1. gaseous TeH⁺, triplet, cation of: tellurium monohydride: ωB97X-D3(BJ) Te-H internuclear distance 1.661 angstrom
2. gaseous TeHMe, name: hydrido(methyl)tellurium: ωB97X-D3(BJ) r(Te-H) (center to ligand) 1.651 angstrom, Te-C internuclear distance 2.132 angstrom, C-Te-H bond angle 94 deg
3. gaseous TeH(OSiMe3)⁺, doublet, cation of: hydrido(trimethylsiloxo)tellurium: ωB97X-D3(BJ) r(Te-H) (center to ligand) 1.668 angstrom, Te-O internuclear distance 1.845 angstrom, H-Te-O bond angle 98 deg